(010) Sc5HfZn6 surface (space group Cmmm), 14.0 Å thick by r2SCAN → mean distance to the nearest neighbour 2.842 Å, distance between the film's outermost nuclei 11.83 Å, shortest distance between two atoms 2.804 Å
copper germanide (Cu3Ge) (space group P63/mmc), Ag substitutional on Cu (AgCu), 1-in-18 replacement by PBEsol → density of states within about 0.4 eV of the Fermi level 0.272 states/eV per atom
MgPt5As (space group P4/mmm), Si substitutional on As (SiAs), 1-in-4 replacement by r2SCAN → lattice constant a 3.941 Å, lattice constant c 7.103 Å, mean distance from the doped site to its 8 nearest neighbours 2.470 Å, change in volume per atom -0.769 %
AlGeP (space group P3m1) by LDA → hole mass (harmonic mean over directions) 0.155 m_e
HfNbTe4 (space group P-3m1), neutral Nb vacancy, 24-atom cell by LDA → density of states within about 0.4 eV of the Fermi level 0.484 states/eV per atom
(010) La3Al3Si surface (space group Imm2), 6.6 Å thick by r2SCAN+SOC → work function 3.34 eV
rhombohedral nickel carbide, Ir substitutional on Ni (IrNi), 1-in-24 replacement by AM05 (remark: doubtful: it includes the strain energy of another functional's geometry) → substitution energy 0.63 eV
Ru2Al3 (space group I4/mmm), Ta substitutional on Ru (TaRu), 1-in-10 replacement by HSE06 (remark: doubtful: it includes the strain energy of another functional's geometry) → substitution energy 2.23 eV
(10-10) YAuO2 surface (space group P63/mmc), 9.2 Å thick by PBEsol → electron affinity 2.80 eV
(100) Au3Ag4Sn2 surface (space group C2/m), 8.9 Å thick by r2SCAN → work function 4.50 eV
NiAs-type MgSe (space group P63/mmc), neutral Mg vacancy, 36-atom cell, Se-rich by PBEsol → formation energy 1.73 eV
Sc6In2N (space group Fm-3m), neutral N vacancy (VN), 36-atom supercell by r2SCAN → density of states within about 0.4 eV of the Fermi level 0.965 states/eV per atom
AgCu8 (space group I4/mmm) by r2SCAN+SOC → density of states within about 0.4 eV of the Fermi level 0.279 states/eV per atom
Zr4MoIn3 (space group P4/mmm) by r2SCAN → density of states within about 0.4 eV of the Fermi level 0.608 states/eV per atom
Ti5Si (space group Cmmm), (100) surface, 9.8 Å film by vdW-DF-cx → density of states within about 0.2 eV of the Fermi level 1.348 states/eV per atom
MgVGe (space group P4/nmm), neutral Ge self-interstitial (Ge_i), pure-element reservoirs, 24-atom supercell by PET-OMAD-S (machine-learned potential) → formation energy 2.84 eV
paolovite (Pd2Sn) by rev-vdW-DF2 → density of states within about 0.4 eV of the Fermi level 0.357 states/eV per atom
Ta5Nb4Pt (space group P4/mmm) by PET-OMat-S (machine-learned potential) → formation energy -0.13 eV/atom
(001) Nb2MoGe6 surface (space group C222), 20.1 Å thick by HSE06 → work function 4.20 eV
Ag2Al (space group P21/m), (010) surface, 7.5 Å film by LDA (remark: doubtful: it includes the strain energy of another functional's geometry) → surface energy 1.25 J/m2
Cu5Sn (space group F-43m), neutral Cu vacancy (VCu) (6-fold site), 24-atom supercell by r2SCAN → density of states within about 0.4 eV of the Fermi level 0.386 states/eV per atom
MgAuP (space group P3m1), neutral Mg on the Au site (MgAu) (3-fold site), pure-element reservoirs, 24-atom supercell by LDA (remark: doubtful: it includes the strain energy of another functional's geometry) → formation energy -0.72 eV
CaPb2Te3, (010) slab, approximately 10 Å thick by WC → ionization energy 4.47 eV
InGa4NAs4 (space group Cm), neutral As vacancy (VAs) (site 4 of 4), pure-element reservoirs, 30-atom supercell by r2SCAN → formation energy 2.75 eV
TaWS4 (space group Pmmn), 2D sheet, number of layers: 2 by rVV10 → work function 6.00 eV
Mg5In2Sn2, (001) slab, approximately 12 Å thick, indexed in the ordered unit cell, with Cd on the outermost In sites by HISS (remark: doubtful) → density of states within about 0.2 eV of the Fermi level 0.256 states/eV per atom
(010) MgCd2O3 surface (space group Cc), 15.6 Å thick by HSE06 → surface energy 1.03 J/m2
Ca2IrO4 (space group Cmmm), neutral Ir on the Ca site (IrCa), pure-element reservoirs, 28-atom supercell by HSE06 (remark: doubtful: it includes the strain energy of another functional's geometry) → formation energy 5.33 eV
delafossite AgInO2 (space group R-3m), Zn substituting for In, 1 in 7 by PBEsol (remark: doubtful: the moment doesn't fit the electron count, so bands are partly filled on this k-mesh) → net spin moment of the cell 0.791 μB, largest spin moment on one atom 0.058 μB
Cu2SiSe3 (space group Imm2) by PBEsol → bulk modulus 76 GPa
PdAs2O6 (space group P-31m), (11-20) surface, 7.3 Å film by r2SCAN → mean distance to the nearest neighbour 1.816 Å, distance between the film's outermost nuclei 6.600 Å, shortest distance between two atoms 1.702 Å
Ti5In (space group P-62m), neutral In on the Ti site (InTi) (next to 2 In and 10 Ti), 36-atom cell, In-rich growth conditions by PBEsol → formation energy -0.45 eV